Calculated properties

r2SCAN run on alpha-GaN, N on the Ga site, charge +2, Cs symmetry, local vibrational mode: the 3rd highest of 7 finished: mode localization by kinetic energy fraction on the more strongly participating of 2 N neighbors 1.41 Å from the defect's N = 0.30, kinetic energy distribution (KED) fraction of the mode for N at 1.41 Å from the defect N (lower-share atom of 2) = 0.29, fraction of the mode's kinetic energy on one N atom 1.30 Å from the defect N atom = 0.25, proportion of the vibrational mode's kinetic energy localised on the nitrogen of the defect = 0.14
r2SCAN run on bixbyite In2O3 in Ia-3, Al on In's site next to C on O's site, charge +4, C1 symmetry, local vibrational mode: the 5th highest of 7 found about its light atoms, mainly a stretch of O-Al (remark: further local modes may be missing) finished: fraction of the mode's kinetic energy on one O atom 1.75 Å from the defect Al atom = 0.57, proportion of the vibrational mode's kinetic energy localised on the aluminum of the defect = 0.25, fractional contribution to the mode's kinetic energy from the larger contributor of 2 oxygen atoms 1.28 Å from the defect's carbon = 0.03, proportion of the vibrational mode's kinetic energy carried by an O neighbour 1.28 Å away from the C of the defect (lesser share of 2 such neighbours) = 0.03, proportion of the vibrational mode's kinetic energy localised on the carbon of the defect = 0.03, fractional contribution to the mode's kinetic energy from the larger contributor of 2 oxygen atoms 1.77 Å from the defect's aluminum = 0.03
r2SCAN run on m-HfO2, complex formed by Si on the Hf site and Mg on the Hf site, charge -2, C1 symmetry, local vibrational mode: the highest of 2, mainly a stretch of O-Si finished: fraction of the mode's kinetic energy on one O atom 1.64 Å from the defect Si atom = 0.48, proportion of the vibrational mode's kinetic energy localised on the silicon of the defect = 0.36, fraction of the mode's kinetic energy on one O atom 1.65 Å from the defect Si atom = 0.10
r2SCAN run on Si-I, complex formed by O in an interstitial position and a substitutional Au atom, charge 0, Cs symmetry, local vibrational mode: the 2nd highest of 2, mostly of atoms other than the defect's O finished: mode KE fraction on one Si (1.63 Å from defect O) = 0.49, mode KE fraction on one Si (1.62 Å from defect O) = 0.43, proportion of the vibrational mode's kinetic energy localised on the oxygen of the defect = 0.04
r2SCAN run on C in Fd-3m, interstitial C next to interstitial C, charge +1, C2h symmetry, local vibrational mode: the 5th highest of 5 found about its light atoms (remark: the defect has a further local mode, which wasn't calculated) finished: fraction of the mode's kinetic energy on one C atom 1.33 Å from the defect C (largest among 4 such atoms) = 0.12, fraction of the mode's kinetic energy on one C atom 1.33 Å from the defect C (2nd largest among 4 such atoms) = 0.12, fraction of the mode's kinetic energy on one C atom 1.33 Å from the defect C (3rd largest among 4 such atoms) = 0.12, fraction of the mode's kinetic energy on one C atom 1.33 Å from the defect C (4th largest among 4 such atoms) = 0.12, kinetic energy distribution (KED) fraction for one of the two C atoms in the defect = 0.10, proportion of the vibrational mode's kinetic energy carried by the other atom of the defect's C pair = 0.10
r2SCAN run on α-quartz SiO2 in P3221, complex formed by Cu in an interstitial position and B on the Si site, charge 0, C1 symmetry, local vibrational mode: the 4th highest of 4, in a phonon gap (remark: may lie within the host's longitudinal optical band) finished: proportion of the vibrational mode's kinetic energy localised on the boron of the defect = 0.62, mode kinetic energy fraction on the top contributor of 3 nearby Si atoms = 0.07, fraction of the mode's kinetic energy on one O atom 1.43 Å from the defect B atom = 0.04, fraction of the mode's kinetic energy on a nearby Si atom (2nd largest contribution among 3 such atoms) = 0.04, fraction of the mode's kinetic energy on one O atom 1.54 Å from the defect B atom = 0.04, fractional contribution of a nearby silicon atom to the kinetic energy of the mode (3rd highest of 3 such contributions) = 0.03
r2SCAN run on 4H-SiC, complex formed by H in an interstitial position and a C self-interstitial, 4H polytype, charge 0, Cs symmetry, local vibrational mode: the highest of 7, mainly a stretch of C-H finished: proportion of the vibrational mode's kinetic energy localised on the hydrogen of the defect = 0.93, proportion of the vibrational mode's kinetic energy localised on the carbon of the defect = 0.07, polar angle θ of the displacement relative to c (defect H) = 42 deg
r2SCAN run on B4 ZnO, complex formed by H in an interstitial position and Cu on the Zn site, charge +1, Cs symmetry, local vibrational mode: the highest of 4, mainly a stretch of O-H finished: proportion of the vibrational mode's kinetic energy localised on the hydrogen of the defect = 0.94, fraction of the mode's kinetic energy on one O atom 0.97 Å from the defect H atom = 0.06, polar angle θ of the displacement relative to c (defect H) = 68 deg